First-principles data

Compound  Symmetry  System  Theory  Remark  Result  experiment
HfSi₂O₆  C2/c  neutral V_{O} (site 1 of 3), supercell of 36 atoms  DFT-HSE06  -  calculated widest gap near the Fermi level 4.630 eV; calculated gap between filled and empty levels 4.630 eV  -
CaCu9Cd2  P4/mbm  (100) surface, 8.3 Å film  r2SCAN+SOC  doubtful: it includes the strain energy of another functional's geometry  surface energy 1.43 J/m²  -
Al2SiO5  Cmcm  -  optB86b-vdW  doubtful: it includes the strain energy of another functional's geometry  energy of formation -3.07 eV per atom  Al2SiO5 (phase not stated): formation enthalpy = -619.5 kcal/mol (298 K)
BaBi₂F₁₂  P-1  -  r2SCAN+D4  -  energy of formation -2.52 eV per atom  -
CaV2O5  P21/m  Sc substituting for Ca, 1 in 4  PBEsol+SOC  doubtful  net spin moment of the cell 0.012 μB; largest spin moment on one atom 1.138 μB; largest orbital moment on one atom, in size 0.017 μB  -
La3Ru2Sn7  P2/m  Ga substituting for Sn (site 2 of 4), 1 in 14  DFT-r2SCAN  -  substitution energy 0.17 eV  -
YCr2O6  P-31m  (10-11) surface, 12.7 Å film  PET-OMat-S (machine-learned potential)  -  surface energy 0.27 J/m²  -
Ge₃Si₆C  Imm2  neutral C_{Ge} (site 2 of 3), supercell of 50 atoms  DFT (LDA)  -  density of states within about 0.4 eV of the Fermi level 0.064 states/eV per atom  -
TiIr₂RhAl₄  R-3m  Ga_{Al} (8-fold site), 1 out of 16  PET-OMat-S (machine-learned potential)  not the ground state  substitution energy 0.45 eV  -
Rb₄TlF₅  I4  neutral V_{Tl}, supercell of 40 atoms  DFT-r2SCAN  -  net spin moment of the cell 1 μB; largest spin moment on one atom 0.281 μB  -
MgSn2O3  C2/m  -  DFT-r2SCAN  -  volume 17.1 Å³ per atom  -
CaCoGa₄  Pmma  (001) surface, 20.3 Å thin film  DFT-PBEsol  -  density of states within about 0.2 eV of the Fermi level 0.434 states/eV per atom  -
NiS₂  Pnnm  (100) surface, 9.0 Å thin film  DFT-r2SCAN  -  density of states within about 0.2 eV of the Fermi level 0.761 states/eV per atom  -
MgScCu₂  P6₃/mmc  (10-10) surface, 7.6 Å thin film  DFT-PBEsol  -  surface energy 1.71 J/m²  -
YCu₆Ga₆  C2/m  Si_{Ga} (site 3 of 3), 1 out of 12  SG4  doubtful: it includes the strain energy of another functional's geometry  substitution energy 0.11 eV  -
HfSi2  P21/m  -  PET-OMAD-S (machine-learned potential)  -  shear modulus (Hill average) 90.48 GPa; Young's modulus (Hill average) 221.1 GPa; Poisson's ratio (Hill average) 0.222; longitudinal speed of sound in a polycrystal 5.569 km/s; transverse speed of sound in a polycrystal 3.329 km/s; elastic Debye temperature 436.1 K  -
Zr₂CoNiSi₂  Pmc2₁  -  MS-PBEl  doubtful: it includes the strain energy of another functional's geometry  energy of formation -0.85 eV per atom  -
HfSTe  P2₁/m  neutral Cuᵢ, relative to the pure elements, supercell of 24 atoms  rVV10  -  defect formation energy 0.82 eV  -
Na₃LiWO₅  P-1  (010) surface, 11.4 Å thin film  r2SCAN+D3(BJ)  -  surface energy 1.10 J/m²  -
CdHgGeSiP₄  I-4  -  DFT (LDA)  -  volume 21.0 Å³ per atom  -
TlAsTe₂  R3m  (11-20) surface, 6.2 Å thin film  optB88-vdW  -  electron affinity 4.08 eV  -
MgCo₄Ge₆  I-42m  (001) surface, 4.3 Å thin film  DFT (LDA)  -  work function 4.88 eV  -
Hg₃STe₂  Cm  -  PET-MAD-S 1.6 (machine-learned potential)  -  volume 32.1 Å³ per atom  -
Ta3NbV2C3  Cm  neutral Ta vacancy (site 3 of 3), 27-atom cell  DFT-r2SCAN  -  mean outward shift of the defect site's first shell of neighbours 0.074 Å; largest shift of a host atom 0.092 Å  -